Simulation summary

| compound | symmetry | system | functional | remark | result |
|---|---|---|---|---|---|
| GaAgMg2Te4 | I-42m | - | DFT-PBEsol | doubtful | mean clamped-ion dielectric constant 8.016; static refractive index n(0) averaged over directions 2.831 |
| CuLuO2 | R-3m | (10-10) plane strained biaxially by +2%, remaining dimensions unchanged | hybrid DFT (HSE06) | - | calculated bandgap energy 3.6 eV |
| Ga3PdPt2Mg3 | P-62m | - | HSEsol | doubtful | average DOS within approximately ±0.2 eV of the Fermi level 0.241 states/eV per atom |
| YV2Ge2 | I4/mmm | - | DFT (LDA) | - | formation energy -0.6 eV/atom |